Computed values

We ran PBE+D3(BJ) on Ag in Im-3m (remark: doubtful) and found that its DOS near E_F (about ±0.4 eV) is 0.264 states/eV per atom. We ran RPBE on the point defect Ni_Cu× in NiCuAl in P3m1, no. 156 (27-site supercell) and found that its DOS near E_F (about ±0.4 eV) is 0.600 states/eV per atom. When Se substituting for S in NiSbS in P213 (1 in 8) is calculated with optB88-vdW, the DOS near E_F (about ±0.4 eV) is 0.435 states/eV per atom. When CuAl3 in C2/m, no. 12 is calculated with vdW-DF-cx, the DOS near E_F (about ±0.4 eV) is 0.335 states/eV per atom.